Computed values

monoclinic CaGe₂O₅; r2SCAN+rVV10; theoretical energy band gap 3.36 eV
K₂AuAgTe₂ in C2/m, no. 12; LDA (VWN); theoretical energy band gap 1.01 eV